{"compound": "amorphous TiO2 with 4.1 OH per nm²", "system": "reaction [C6H5N]H* + Hf(NMe2)4 → [C6H5N]Hf(NMe2)3* + HNMe2 (Hf(NMe2)4 = tetrakis(dimethylamido)hafnium) at a full inhibitor layer of aniline (bound by aniline + OH* → C6H6N* + H2O; 2.7 per nm²), 1.46 nm² cell", "method": "rev-vdW-DF2//r2SCAN+rVV10", "remark": "not checked against measurements; one patch of a glass that a learned potential made", "transition-state energy (relative to the separated reactants) [eV]": -0.28, "activation barrier (from the adsorbed state) [eV]": 1.64, "reaction energy (from the separated reactants to the adsorbed products) [eV]": -1.25, "reaction energy (from the separated reactants to the separated products) [eV]": -0.67}
{"compound": "bare Cu(111)", "system": "bis(ethylcyclopentadienyl)ruthenium adsorbed on a full inhibitor layer of benzotriazole (bound by benzotriazole → C6H4N3* + ½ H2; 4.7 per nm²), 1.48 nm² cell", "method": "transition-state theory on r2SCAN+rVV10", "remark": "not checked against measurements; with estimated vibrations", "log10 of the rate constant of molecular desorption in s⁻¹ (150 °C)": 12.2}
{"compound": "p(2×1)-O/Mo(110) (0.5 ML, threefold hollow)", "system": "Cl atom (in Cl4Si2; bonded to Si; one of 4 alike) of reacted Si2Cl6 (split into Cl4Si2 (on O) and 2 × Cl (on Mo)), adsorbate coverage of 0.89 per nm²", "method": "r2SCAN ΔSCF on r2SCAN+rVV10 geometries", "remark": "not checked against measurements; other products may be lower", "core-level Cl 2p3/2 binding-energy shift (relative to Cl bonded to Si in gaseous Si2Cl6, after adding the adsorbate-free surface's work function) [eV]": -1.33, "initial-state part of the Cl 2p3/2 shift (relative to Cl bonded to Si in gaseous Si2Cl6, after adding the adsorbate-free surface's work function) [eV]": 0.43, "final-state (screening) part of the Cl 2p3/2 shift (relative to Cl bonded to Si in gaseous Si2Cl6, after adding the adsorbate-free surface's work function) [eV]": -1.76}
{"compound": "O vacancy near the interface of SiO2 on the polar faces of GaN", "system": "1.8 Å into the amorphous SiO2 from interface 2, the N face, (000-1), of GaN against SiO2, at a site bonded to 1 Ga + 1 Si", "method": "hybrid DFT (HSE06)", "remark": "one site in one model; a metastable level; the defect moves or rebonds away from this site; not converged with the cell's size; this method missed its lab check; includes rebonding", "vertical level above valence band of GaN (charge +1 to +2) [eV]": 1.16, "relaxation energy after the vertical transition (charge +1 to +2) [eV]": 1.56, "mass-weighted displacement ΔQ between the charge states (+2/+1) [amu^½ Å]": 8.5}
{"compound": "cubic silver", "space_group": "Fm-3m", "system": "isolated 4.03 nm thick (111) slab, conduction along [10-1] at 300 K, 17 atomic planes thick", "method": "RPBE on rescaled r2SCAN geometries", "remark": "not checked against measurements", "ballistic conductance per width [G₀/nm]": 45.2, "ballistic conductance per cross-sectional area [×10¹⁵ S/m²]": 0.847, "ratio to the bulk's ballistic conductance per area": 0.978, "ratio to the bulk's conductivity (at the same constant relaxation time)": 0.950}
{"compound": "a Si dangling bond (backed by two Si and one Ge) with added H near the interface of SiO2 on Si0.75Ge0.25(110) strained to Si", "system": "0.9 Å into the Si0.75Ge0.25 from interface 2", "method": "HISS", "remark": "one site in one model; shallow levels aren't counted; a lower structure may be missing", "stable charge across the gap of Si0.75Ge0.25 [e]": 0.00}
{"compound": "gas-phase reaction AlBr3(SMe2) → AlBr3 + Me2S", "method": "a collision-limit estimate on r2SCAN-D4//PBE0-D3(BJ)", "remark": "not checked against measurements", "log10 of an upper bound on the high-pressure rate constant in s⁻¹ (200 °C)": 4.7, "log10 of an upper bound on the high-pressure rate constant in s⁻¹ (300 °C)": 7.1, "log10 of an upper bound on the high-pressure rate constant in s⁻¹ (400 °C)": 8.8}
{"compound": "SiO2 (amorphous, surface OH: 4.1 nm⁻²)", "system": "band of the rock of CH3 bonded to N (mixed with the bend of OH bonded to Si; umbrella of CH3 bonded to Si; the higher in wavenumber of 2 such; 2 modes per cell) at the reacting site after the step O-H* + SiMe3(NMe2) → O-SiMe2(NMe2)* + CH4, cell covering 1.5 square nanometres", "method": "r2SCAN+rVV10", "remark": "such values missed their lab check in r2SCAN+rVV10; one small patch, and a learned potential made the glass; noisy force constants; the product may have lower forms", "harmonic wavenumber (intensity-weighted mean) [cm-1]": 1280}
{"compound": "Cu interstitial in carbon-doped oxide (SiCOH) with CH3:Si = 2:3", "system": "in charge state +2, EF = (E_VBM + E_CBM)/2, averaged over the most favourable site per cell", "method": "PBEsol on r2SCAN geometries", "remark": "not checked against measurements; the glass is a bond-switching model", "solution energy (against bulk Cu) [eV]": 5.58, "solution energy (against a free Cu atom) [eV]": 1.50}
{"compound": "non-crystalline In-Ga oxide of metal composition In:Ga = 1:5", "system": "Ga atom (bonded to 4 O; 3.95 Å from the defect) at interstitial H (charge +1; as a hydroxyl; nearest metals In at 2.4 Å, Ga at 2.5 Å, In at 2.6 Å, Ga at 3.0 Å and Ga at 3.4 Å)", "method": "HSE06 on r2SCAN geometries", "remark": "such values missed their lab check; a learned potential made the glass; the sign means little, as η is near 1", "quadrupole coupling C_Q of ⁷¹Ga [MHz]": -3.1}
{"compound": "SiH4 adsorbed on fluorinated rutile GeO2(110), with 5.6 terminal F and 5.6 bridging F per nm²", "system": "coverage 0.93 per nm², reacted: split into SiH2F2 (with F2 from the surface, unbound) and H2 (unbound), 2 Si-H bonds opened and 1 H-H bond formed", "method": "r2SCAN+rVV10", "remark": "not checked against measurements; electrons probably enter the slab's conduction band, so it's sensitive to the cell and method; depends on the slab's thickness; other products may be lower", "reactive adsorption energy from the gas (negative if exothermic) [eV]": -0.16}
{"compound": "gaseous RhBr⁺", "system": "quartet, cation of: rhodium monobromide", "method": "ωB97X-D3(BJ)", "zero-point energy [eV]": 0.017, "harmonic wavenumber [cm-1]": 281}
{"compound": "MoH2Cp2 adsorbed on Si-terminated Mo5Si3(110)", "method": "RPBE//rev-vdW-DF2", "remark": "the same calculation in rev-vdW-DF2 missed its lab check", "adsorption energy (negative if bound) [eV]": 0.10, "formation energy (against Mo(s), CH4(g) and H2(g)) [eV]": 13.22}
{"compound": "shorted capacitor of monoclinic (P21/c) ZrO2 (001) between Si-ended CoSi2(001) electrodes", "system": "8 cation planes thick, clamped to the polar phase's lattice, twofold axis a along the polar phase's long axis, fluorite-type CoSi2 strained to fit the film, abrupt single-domain model", "method": "r2SCAN+rVV10", "remark": "not checked against measurements", "energy relative to the same capacitor with a polar film [meV per formula unit]": -12, "part of the energy relative to the polar capacitor that comes from the two interfaces and the field [J/m²]": 0.17}
{"compound": "gas-phase dissociative electron attachment e⁻ + AlBr3(OMe2) → AlBr3⁻ + Me2O", "method": "r2SCAN-D4//ωB97X-D3(BJ)", "remark": "not checked against measurements", "thermochemical threshold energy at 0 K [eV]": -0.34}
{"compound": "gaseous As(NH2)", "system": "name: amidoarsenic", "method": "ωB97M-V//ωB97X-D3(BJ)", "remark": "not checked against measurements; a ground state's spin is unsure", "vertical ionization energy [eV]": 7.77, "adiabatic ionization energy [eV]": 7.44, "vertical electron affinity [eV]": 0.65, "adiabatic electron affinity [eV]": 0.71}